Simulation summary

We ran HSE06 on a Sb dopant on a Zn site (Sb_Zn) (site 2 of 3) in Zn3Mg3S4Se2 [P3m1, #156] (1 in 12) and found that its calculated width of the largest electronic gap close to E_F is 1.042 eV, its calculated energy separation between the highest filled and lowest empty states is 1.042 eV, its total spin magnetic moment of the cell is 1 Bohr magnetons and its largest local spin magnetic moment μ_spin is 0.489 Bohr magnetons. When the (111) surface of Ni8N [Fm-3m] (8.2 Å film) is calculated with r²SCAN+rVV10, the electron work function is 5.23 eV.